MACE-MPA-0 (machine-learned potential) gives Ti8ZnSb2(001) [C2/m, no. 12] (6.4-Å-thick slab) a specific surface energy of 1.22 J m-2.
DFT-HSE06 predicts that the (010) surface of Co2PtNi3 [Amm2] (7.7 Å film) (remark: doubtful: it includes the strain energy of another functional's geometry) has a specific surface energy of 1.72 J m-2.